Calculated properties

At the r2SCAN+D3(BJ) level, a neutral Ga interstitial in Sr3Ga2As4 (C2/c) (36-atom cell, from the pure elements) (remark: doubtful: it includes the strain energy of another functional's geometry) shows an energy of formation of 1.99 eV.
At the PBEsol level, a neutral vacant P site (VP) in InPSr (P3m1) (27-atom cell, μ_i = μ_i(pure element)) (remark: doubtful) shows an energy of formation of 2.28 eV.
According to MACE-MPA-0 (machine-learned potential), a neutral O interstitial in In2GaAlO6 (P1) (30-atom cell, from the pure elements) has an energy of formation of 1.10 eV.
According to r2SCAN, a neutral P vacancy in Sc2PAs (P63/mmc) (32-atom cell, from the pure elements) has an energy of formation of 3.76 eV.
According to PBEsol, a neutral H interstitial (H_{i}) in Ir3Ti5 (P63/mcm) (32-atom cell, μ_i = μ_i(pure element)) has an energy of formation of -0.86 eV.
According to PBEsol, a neutral vacant Ni site (VNi) in Li3Ni2O6Sb (C2/m) (36-atom cell, μ_i = μ_i(pure element)) has an energy of formation of 0.74 eV.
According to LDA, a neutral O interstitial in Ba3Bi4O12 (Im-3) (38-atom cell, from the pure elements) (remark: doubtful: it includes the strain energy of another functional's geometry) has an energy of formation of 0.61 eV.
At the PBEsol level, a neutral B interstitial (B_{i}) in P2Pd5Sr2 (P4/mmm) (36-atom cell, μ_i = μ_i(pure element)) shows an energy of formation of 0.62 eV.
At the rVV10 level, a neutral S interstitial in Pt5S3Se6Te (P3m1) (45-atom cell, from the pure elements) shows an energy of formation of 0.87 eV.
According to LDA, a neutral In antisite on the Y site (InY) in AgAuIn3PtY3 (P3) (27-atom cell, μ_i = μ_i(pure element)) (remark: doubtful: it includes the strain energy of another functional's geometry) has an energy of formation of 2.18 eV.
At the MACE-MPA-0 (machine-learned potential) level, a neutral O interstitial in CsRbHgF6 (P3m1) (27-atom cell, from the pure elements) shows an energy of formation of 1.50 eV.
At the HSE06 level, a neutral Au vacancy (site 2 of 3) in NiAu5Cu6 (Cmmm) (36-atom cell, from the pure elements) (remark: doubtful: it includes the strain energy of another functional's geometry) shows an energy of formation of 1.44 eV.